When Sn₂GeTe₃ (P3̄m1) (under uniaxial strain of +0.8% in the [11̄00] direction) is calculated with LAK (remark: doubtful: the gap is so narrow that the bands may be crossed or inverted), the theoretical smallest direct gap is 0.084 eV.

We ran HSE06@PBE on LuTaO₄ (P4̄m2) and found that its theoretical smallest direct gap is 4.874 eV.